DFT results

bare Ru(0001) versus 4H-SiC(0001), with one OH on each top Si atom, initial uptake of tricarbonyl(trimethylenemethane)ruthenium with no inhibitor, p_precursor = 10 Pa by transition-state theory on optB88-vdW//r2SCAN+rVV10 (no better than guessing on published processes) (remark: r2SCAN+rVV10 missed its lab check on sticking probabilities; first steps on ideal surfaces, not a film's selectivity; this approach missed its lab check on selectivity; uptake on Ru(0001) may be too high; uptake on hydroxylated SiC may be too high) → log10 of the uptake rate on Ru(0001) over that on hydroxylated SiC at 150 °C 18.7, log10 of the uptake rate on Ru(0001) over that on hydroxylated SiC at 250 °C 15.8, log10 of the uptake rate on Ru(0001) over that on hydroxylated SiC at 350 °C 13.9